galena (lead(II) sulfide), +1.5% [001] uniaxial strain, lateral dimensions fixed / DFT (LDA) / lowest optical phonon at the zone centre (negative if imaginary): 50.86 cm⁻¹
NiAs-type aluminium phosphide (space group P6_3/mmc) / DFT-PBE / lowest optical phonon at the zone centre (negative if imaginary): 183.6 cm⁻¹
CuAgCl2 (space group P4/mmm) / DFT-PBE / lowest optical phonon at the zone centre (negative if imaginary): -103.0 cm⁻¹
GeSiO4 (space group Cmmm), uniaxially strained by +1% along [010] / PET-MAD-S 1.6 (machine-learned potential) / lowest optical phonon at the zone centre (negative if imaginary): 198.1 cm⁻¹
IrNiSi2 (space group Pmn2_1) / MACE-MPA-0 (machine-learned potential) / lowest optical phonon at the zone centre (negative if imaginary): 90.10 cm⁻¹
LaBiAl2O6 (space group R32) / DFT-PBEsol / lowest optical phonon at the zone centre (negative if imaginary): -81.36 cm⁻¹ / mean electronic relative permittivity: 5.911 / long-wavelength refractive index (mean over directions): 2.431 / birefringence (extraordinary less ordinary index): 0.031
K2LiLuCl6 (space group R-3m) / WC / lowest optical phonon at the zone centre (negative if imaginary): -52.00 cm⁻¹
dhcp aluminum (space group P6_3/mmc), at 6 GPa / DFT (LDA) / lowest optical phonon at the zone centre (negative if imaginary): 100.3 cm⁻¹